First-principles data

According to r2SCAN with semicore states, an O atom (bonded to 1 Ga and 2 Zn at 1.86 to 1.96 Å) in amorphous InGaZnO4 (a-InGaZnO4) (defect-free, melt-quenched sample 4) (remark: such values missed their lab check; a learned potential made the glass) has a C_Q(¹⁷O) of 5.53 MHz.

At the r2SCAN meta-GGA level, an O atom (bonded to 3 In and 1 Zn; 3.89 Å from the defect) at interstitial H (charge -1; as a hydroxyl; nearest metals In at 2.3 Å, Zn at 2.3 Å, In at 2.4 Å, In at 2.5 Å and In at 2.9 Å) in amorphous InZnO_x (In/Zn = 2/1) (remark: such values missed their lab check; a learned potential made the glass; it may ionize in a larger cell; metals trap two of the electrons, and in HSE06 such forms are almost never as stable as charge +1; includes a lasting rearrangement of the glass) shows a C_Q(¹⁷O) of 2.52 MHz and an electric field gradient asymmetry parameter of 0.47.